Simulation summary

crystal  symmetry  functional  remark  magnetic moment [μB per atom]
TiSnO4  Pmc2_1  r2SCAN  -  0.00
ordered AlAs0.8P0.2  C2  r²SCAN+rVV10  -  0.00
Na2FeIrO6  R3  r²SCAN+U  the magnetic order is undecided  0.30
K3BSe3  P2_1/m  r²SCAN+rVV10  -  0.00
Ho4Ga2AlSi2  Cm  r2SCAN  4f moments left out  0.00
YCuAlP  P-4m2  r²SCAN+rVV10  -  0.00
MgNb2N4  P3  r²SCAN+rVV10  the magnetic order is undecided  0.01
Sc(AsF6)F2  P-1  HSE06+D3  -  0.00